Simulation summary

layered perovskite strontium pyroniobate (Cmc2_1, #36) was studied in r2SCAN, where its computed Eg^dir equals 3.341 eV. Experiment gives it a band gap of 3.9 eV (layered perovskite).
Within HSE06, Li2VSe2 (P-4m2) (spins alternating (110) planes) is found to have a maximum atom-resolved spin moment of 2.452 Bohr magnetons.